{"compound": "V2MoRu", "space_group": "Fm-3m", "system": "at 4.5 GPa", "method": "DFT (r2SCAN)", "remark": "doubtful", "average band velocity magnitude at E_F [10⁵ m/s]": 3.113}
{"compound": "tetragonal CoFe₂Rh", "space_group": "#123", "system": "+2.25% shear strain between [100] and [001]", "method": "PET-OMat-S (machine-learned potential)", "E_strain [meV per atom]": 2.101, "σ_shear [GPa]": 2.401}
{"compound": "trigonal As₂CaMg₂", "space_group": "#164", "method": "SevenNet-l3i5 (machine-learned potential)", "wavenumber of the lowest-lying optical phonon at the Brillouin zone centre (negative if imaginary) [1/cm]": 100.0}
{"compound": "tetragonal NbO₆Sr₂Ti", "space_group": "#123", "system": "+1.6% uniaxial strain along [001]", "method": "PET-MAD-S 1.6 (machine-learned potential)", "E_strain [meV per atom]": 2.699, "σ_uniaxial (tensile > 0) [GPa]": 4.252}
{"compound": "trigonal ordered WSe₀.₅Te₁.₅", "space_group": "#156", "system": "-2.4% biaxial strain in the (0001) plane, other dimensions held", "method": "PBE+D3(BJ)", "E_strain [meV per atom]": 16.42, "average in-plane stress (tensile positive) [GPa]": -4.959}
{"compound": "gamma-MoC", "space_group": "P-6m2", "method": "DFT (r2SCAN)", "DOS at E_F [states/eV per atom]": 0.193, "average band velocity magnitude at E_F [10⁵ m/s]": 5.885}
{"compound": "luzonite-type Al₀.₂₅Ga₀.₇₅As", "method": "DFT (LDA)", "volume per atom [A^3/atom]": 22.2}
{"compound": "LT-GePtTi", "system": "+0.8% uniaxial strain along [001]", "method": "DFT-PBE", "E_strain [meV per atom]": 0.357, "σ_uniaxial (tensile > 0) [GPa]": 0.836}
{"compound": "Ag2Al3", "space_group": "P-3m1", "system": "-3% uniaxial strain along [0001]", "method": "DFT (r2SCAN)", "mean transverse strain ε_trans [%]": 0.663}
{"compound": "ZrNbTi2Ge2Si6", "space_group": "C2", "method": "DFT (LDA)", "remark": "doubtful: it includes the strain energy of another functional's geometry", "formation enthalpy [eV/atom]": -0.60}
{"compound": "Sc2InAlO6", "space_group": "R3", "system": "at 4 GPa", "method": "DFT-PBEsol", "ε_s": 15.3}
{"compound": "MoTe₂", "system": "2D form, +3% biaxial strain in its plane", "method": "BLYP", "E_vac − E_F [eV]": 4.61}